Task: estimate the PBEsol on HSE06 geometries result for B_Mg-Li_Mg in MgO (magnesium oxide) (q = -1, S = 1/2, approximate Cs symmetry).
Answer: total boron spin population 0.52 electrons, total lithium spin population 0.01 electrons, total magnesium spin population 0.15 electrons and total oxygen spin population 0.32 electrons